DFT results

When an O atom (bonded to 1 In, 1 Ga and 1 Zn; 3.99 Å from the defect) at an O vacancy (charge 0; the missing O was bonded to 1 In, 1 Ga and 1 Zn; nearest metals Ga at 1.5 Å, Zn at 1.7 Å, In at 2.3 Å, Zn at 3.0 Å and Zn at 3.2 Å) in low-density amorphous structure of InGaZnO₄ at 5.24 grams per cubic centimetre is calculated with LAK on r2SCAN geometries (remark: such values missed their lab check; a learned potential made the glass; the structure isn't a minimum in HSE06), the quadrupole coupling C_Q of ¹⁷O is 3.41 MHz.
When the gas-phase reaction Mo(OH)5 → Mo(OH)4 + OH is calculated with ωB97M-V//PBE0-D3(BJ) (remark: not checked against measurements), the bond dissociation enthalpy at 298 K is 344.1 kJ/mol, the Gibbs energy of reaction at 298 K and 1 bar is 292 kJ/mol, the Gibbs energy of reaction at 500 K and 1 bar is 257 kJ/mol and the Gibbs energy of reaction at 700 K and 1 bar is 223 kJ/mol.
When the reaction Al(C2H5)2(EtCp)* → Al(C2H5)2* + (EtCp)* on Al-terminated RuAl(100) is calculated with rev-vdW-DF2 (remark: this method missed its lab check; no saddle, and the path may rise further), the energy of the proposed path's top above the adsorbed reactant is 0.09 eV and the energy of the proposed path's top relative to the gas-phase reactant is -1.69 eV.
We ran harmonic transition-state theory on r2SCAN+rVV10//rev-vdW-DF2 on the H-transfer step from adsorbed HCN to the Co(0001) surface, HCN* → CN* + H* (remark: the same calculation in rev-vdW-DF2 missed its lab check on barriers) and found that its log10 of the forward rate constant in s⁻¹ (200 °C) is 3.9, its log10 of the forward rate constant in s⁻¹ (300 °C) is 5.7, its log10 of the forward rate constant in s⁻¹ (400 °C) is 6.9, its log10 of the backward rate constant in s⁻¹ (300 °C, per site at unit coverages) is 4.4 and its log10 of the reaction probability per collision from the gas (300 °C) is 0.0.
We ran rev-vdW-DF2//r2SCAN+rVV10 on the reaction Ga (second layer) + Si (top layer) → Ga (top layer) + Si (second layer) (direct exchange between the top two layers; the two bonded atoms swap places directly, with no adatom or vacancy to help) on clean Si(001)-2×1, strained by −3.0% in its plane (2.22 nm² cell) (remark: not checked against measurements) and found that its activation barrier (from an intermediate) is 0.72 eV and its reverse barrier is 1.36 eV.
When interstitial O in amorphous In-Ga-Zn oxide (In:Ga:Zn = 1:1:4) (at a site where it rests at charge 0 as a peroxide ion, with O bonded to Zn at 2.09 Å, Zn at 2.48 Å, In at 2.58 Å, and O bonded to Zn at 2.07 Å, In at 2.20 Å, In at 2.23 Å, Fermi level at the conduction band minimum, against ½O2) is calculated with r2SCAN (remark: a learned potential made the glass; not checked against measurements, and a related check on crystals missed; one site in one model), the formation energy (charge 0) is 0.92 eV and the formation energy (charge -2) is -0.55 eV.
When a substitutional vanadium impurity at the Ga site in β-gallium oxide (charge +2, on the Ga site with 4 O at 1.84 to 1.87 Å, atom: Ga with 4 O at 1.82 to 1.93 Å, 3.1 Å from the defect) is calculated with r2SCAN, the Bader charge of Ga (ground state) is 1.92 e and the change in the Bader charge of Ga (from the perfect crystal) is 0.01 e.
We ran r2SCAN on an O atom (neighbours In at 2.08 Å (which has 5 O), In at 2.09 Å (6 O), In at 2.21 Å (5 O); 3.62 Å from the defect) at an O vacancy holding one H (charge +1; as H on metal; the missing O was bonded to 3 In; nearest metals In at 2.1 Å, In at 2.3 Å, In at 3.1 Å, In at 3.7 Å and In at 3.9 Å) in amorphous In₂O₃ (remark: not checked against measurements; a learned potential made the glass; includes a lasting rearrangement of the glass; without the cell's charged background, about 0.2 eV higher per unit of positive charge; with the core hole its sign may differ) and found that its initial-state O 1s binding-energy shift (relative to its element's mean in the defect-free film) is -0.23 eV and its initial-state O 1s binding-energy shift (relative to the same atom without the defect) is -0.46 eV.
We ran r2SCAN on layered hexagonal AlN co-doped with 16.7 cat% Mg and 8.33 cat% Ta, held flat (in-plane lattice fixed to that of wurtzite (0001) at -2% biaxial strain, one Al₃₆Mg₈Ta₄N₄₈ special quasirandom structure) (remark: not checked against measurements) and found that its lattice constant a is 3.120 Å and its lattice constant c is 4.575 Å.
When InAs (F-43m) with Se on 6.25% of the As sites (1.1×10²¹ cm⁻³) (periodic array of neutral dopants, at the undoped r2SCAN+rVV10 lattice, no spin-orbit coupling) is calculated with TASK on r2SCAN geometries (remark: the same calculation in HSE06 missed its lab check; the sampled k-points may miss some valleys), the Fermi level above the valence band edge is 2.014 eV, the rise of the absorption edge is 1.498 eV, the optical effective mass of the electrons is 0.272 m_e and the unscreened plasma energy is 2.37 eV.
We ran r2SCAN+rVV10 on aluminum atom replacing tungsten in a free-standing 2H-WSe₂ monolayer (remark: not checked against measurements) and found that its formation energy when neutral (from fcc Al and bcc W) is 2.35 eV.
We ran RPBE on rescaled r2SCAN geometries on a self-supporting film (orientation (111), thickness 1.15 nm) of Al (aluminum) in #225 (thickness 5 ML, temperature 300 K, current direction [12̄1]) (remark: not checked against measurements) and found that its ballistic conductance per width (Fermi level shifted by -0.2 eV) is 20.7 G₀/nm, its ballistic conductance per width (Fermi level shifted by -0.1 eV) is 20.8 G₀/nm, its ballistic conductance per width (Fermi level shifted by +0.1 eV) is 20.9 G₀/nm and its ballistic conductance per width (Fermi level shifted by +0.2 eV) is 21.0 G₀/nm.
When an I_P center in zinc blende indium phosphide (+2 charge state, 1 × 10²⁰ defects per cm³, excluding phonon scattering by free carriers) is calculated with PBEsol (partly with r2SCAN force constants) + T-matrix and Boltzmann transport (remark: the same calculation in r2SCAN missed its lab check on dopants that give free carriers; the defect's scattering is probably a little low), the reduction of the lattice thermal conductivity at 300 K is 68 % and the added thermal resistivity at 300 K is 41 m K/kW.
We ran ωB97X-D3(BJ) on gaseous SnH2(OH)⁻ (singlet, anion of: dihydrido(hydroxo)tin) and found that its Sn-H distance (center to ligand) is 1.812 Å, its Sn-O distance is 2.080 Å, its H-Sn-H angle is 91 degrees, its smallest H-Sn-O angle is 95 degrees and its largest H-Sn-O angle is 96 degrees.
When the aqueous cleavage of the In-Sb bond of InCl2(H2O)-SbH2 (a cluster model of InSb) by HCl (3 further explicit waters, etchant at 1 mol/L, its parts already together, an alternative to the lowest path found, a path on which the metal first binds the new group) is calculated with PBE0-D3(BJ)/SMD//B3LYP-D4 (remark: this method missed its lab check; the metal has fewer neighbors than in many solids, so may react far more easily than its film; the metal may hold too few waters; ωB97M-V's barriers on metals are below measured ones), the Gibbs energy barrier at 25 °C (largest rise from the reactants or any minimum reached first) is 83.9 kJ/mol.
When the reaction C2H3O2* → CH3* + CO2 at a full inhibitor layer of acetic acid (bound by AcOH → C2H3O2* + ½ H2; 5.6 per nm²) on pristine TiN(100) (1.78 nm² surface unit cell) is calculated with transition-state theory on rev-vdW-DF2//r2SCAN+rVV10 (remark: r2SCAN+rVV10 missed its lab check on layers' densities and losses; a higher saddle may lie on the way; faster ways of decomposing weren't searched; with estimated vibrations), the log10 of the net rate per site in s⁻¹, ignoring competing reactions (150 °C) is -16.2, the log10 of the net rate per site in s⁻¹, ignoring competing reactions (250 °C) is -10.6, the log10 of the net rate per site in s⁻¹, ignoring competing reactions (350 °C) is -6.7 and the log10 of the net rate per site in s⁻¹, ignoring competing reactions (450 °C) is -4.0.